compound  case  theory  remark  Arrhenius activation energy Ea with the adsorbed state as initial state, T = 250 °C [eV]  decadic logarithm of the rate coefficient in s⁻¹ for reaction out of the adsorbed state at 250 °C  log10 kr (reverse reaction, kr in s⁻¹) at 250 °C  log10 of the reactive uptake coefficient at 250 °C
a-SiO2 with an OH site density of 4.1 sites/nm²  reaction O-H* + Ru(dmpd)2 → O-Ru(dmpd)* + Hdmpd (Ru(dmpd)2 = bis(2,4-dimethylpentadienyl)ruthenium) at a full inhibitor layer of bis(dimethylamino)dimethylsilane (bound by SiMe2(NMe2)2 + H* → SiC4H12N* + C2H7N; 2.1 per nm²), 1.45 nm² periodic slab, gas held at 10 Pa  transition-state theory on ωB97M-V//r2SCAN+rVV10  not checked against measurements; from a constrained structure, not a true saddle; one patch of a glass that a learned potential made; the slab has a lower form; with estimated vibrations  1.81  -3.9  8.4  -14.4